α-cristobalite SiO2(101) with 4.9 single silanols per nm², etch step (*O)SiF3 + HF(g) + H2O(g) → *OH + H2O(g) + SiF4(g) (HF breaking the last Si-O back bond, with H2O as the proton's relay), 1.63 nm² cell by HSE06-D3(BJ)//r2SCAN+rVV10 (remark: r2SCAN+rVV10 missed its lab check on barriers; a barrierless path may exist; a higher saddle may lie on the way; the saddle covers only a later part of the step; the saddle covers only part of the step) -> activation barrier relative to the adsorbed reactants 0.66 eV, E(TS) − E(separated reactants) -0.65 eV, energy barrier for the back reaction from the adsorbed product complex 0.36 eV, overall reaction barrier, taken as the greatest climb from any state to a later one on the energy profile including desorption 1.40 eV